Computed values

r2SCAN on HSE06 geometries predicts that Sr on Zr's site next to Ta on Zr's site in monoclinic ZrO2 [P21/c] (charge -2, spin 1/2, about C1 symmetry, nucleus: Zr with 7 O at 2.06 to 2.27 Å, 3.42 Å from the atom with the most spin) (remark: hardly checked against measurements for such a metal; the isotropic part lacks core polarization; in a test radical the isotropic part was over 25% off the all-electron value) has a Zr-91 spin-dipolar hyperfine constant A_dip (A∥ = A_iso + 2A_dip) of 0.48 MHz.
DD-PBE0 on HSE06 geometries gives a N dopant on an O site complexed with an Y dopant on a Hf site in HfZrO4 [Pc] (polar orthorhombic phase, Hf and Zr in alternate (001) planes, charge +3, spin 1/2, on the O site with 2 Hf and 1 Zr at a mean 2.11 Å, about C1 symmetry, nucleus: Zr with 6 O at 1.99 to 2.24 Å and 1 N at 2.26 Å, 2.26 Å from the atom with the most spin) (remark: the isotropic part lacks core polarization) a Zr-91 spin-dipolar hyperfine constant A_dip (A∥ = A_iso + 2A_dip) of -5.63 MHz.